Simulation summary

With HSE06 hybrid DFT, we obtain for Cu on Ti's site in rutile TiO2 (P42/mnm) (charge -1, spin 1, about D2h symmetry, nucleus: Ti with 6 O at 1.90 to 1.99 Å, 2.92 Å from the atom with the most spin, mean of 2 alike) (remark: hardly checked against measurements for such a metal) a principal value of A(⁴⁷Ti) with the smallest magnitude of 0.69 MHz, a principal value of A(⁴⁷Ti) with the second-largest magnitude of 0.76 MHz, a principal value of A(⁴⁷Ti) with the largest magnitude of 1.23 MHz and a core correction A1c to the isotropic ⁴⁷Ti HFCC of -0.24 MHz.